Computed values

[r2SCAN meta-GGA] Hf6C5N [C2/m], (10-1) surface, ending in Hf6C5N over Hf6C5N: displacement of surface hafnium atoms away from the middle of the slab = -0.10 Å, displacement of surface carbon atoms away from the middle of the slab = -0.01 Å, displacement of surface nitrogen atoms away from the middle of the slab = -0.04 Å
[r2SCAN meta-GGA] CrAu4 (101) [No. 87], terminated by a half layer of Cr, with Au beneath: displacement of surface chromium atoms away from the middle of the slab = -0.32 Å
[r2SCAN meta-GGA] Ca3Ga2P4 (10-1) [No. 15], Ga-terminated, with CaP beneath: displacement of surface gallium atoms away from the middle of the slab = -0.63 Å
[r2SCAN meta-GGA] MgAl2 [I41/amd], (101) surface, ending in Al over Al, Al and Mg: displacement of surface aluminum atoms away from the middle of the slab = -0.12 Å
[r2SCAN meta-GGA] La3In5 (110) [No. 63], In-terminated, with In and 2 La beneath: displacement of surface indium atoms away from the middle of the slab = -0.09 Å
[r2SCAN meta-GGA] Ca2NiN2 (110) [No. 139], Ca2NiN2-terminated, with Ca2NiN2 beneath: displacement of surface nitrogen atoms away from the middle of the slab = -0.05 Å, displacement of surface calcium atoms away from the middle of the slab = -0.05 Å, displacement of surface nickel atoms away from the middle of the slab = 0.04 Å
[r2SCAN+rVV10] MgHg2S3 (010) [No. 44], HgS-terminated, with MgS beneath: displacement of surface sulfur atoms away from the middle of the slab = 0.16 Å, displacement of surface mercury atoms away from the middle of the slab = -0.53 Å
[r2SCAN meta-GGA] ZrCuSi (101) [No. 62], Zr2Si-terminated, with Cu beneath: displacement of surface zirconium atoms away from the middle of the slab = -0.12 Å, displacement of surface silicon atoms away from the middle of the slab = -0.05 Å
[r2SCAN meta-GGA] Ba5Ag2 (100) [No. 15], terminated by a half layer of Ba, with Ba and Ag beneath: displacement of surface barium atoms away from the middle of the slab = -0.19 Å
[r2SCAN meta-GGA] Hf5Ge3 [P63/mcm], (10-11) surface, ending in half a plane of Hf over Ge: displacement of surface hafnium atoms away from the middle of the slab = -0.28 Å
[r2SCAN meta-GGA] LaYPt2Ga2 (01-12) [No. 164], Pt-terminated, with Ga beneath: displacement of surface platinum atoms away from the middle of the slab = -0.84 Å
[r2SCAN+rVV10] SbSe2 (010) [No. 12], SbSe2-terminated, with SbSe2 beneath: displacement of surface antimony atoms away from the middle of the slab = -0.27 Å
[r2SCAN meta-GGA] gadolinium aluminate perovskite (001), terminated by 2 O, with O beneath: displacement of surface oxygen atoms away from the middle of the slab = -0.21 Å
[r2SCAN+rVV10] Ba3AlAs3 (201) [No. 64], Ba-terminated, with As, Ba, As, Al, Ba, As and Ba beneath: displacement of surface barium atoms away from the middle of the slab = -0.24 Å
[r2SCAN meta-GGA] Hf2S (dihafnium sulfide) [No. 164], (01-11) face, Hf-terminated, with S beneath: displacement of surface hafnium atoms away from the middle of the slab = -0.12 Å
[r2SCAN meta-GGA] YB4 (yttrium tetraboride) [No. 127], (100) face, YB-terminated, with B beneath: displacement of surface boron atoms away from the middle of the slab = 0.01 Å, displacement of surface yttrium atoms away from the middle of the slab = -0.06 Å